Simulation summary

Ti2N in P42/mnm, Re migration by the interstitial mechanism
functional: r²SCAN
magnetic moment of Re (at the transition state): 0 μB
relaxation volume (at the transition state): 15.6 Å³
shortest Re-Ti distance (at the transition state): 2.22 Å
shortest Re-N distance (at the transition state): 2.34 Å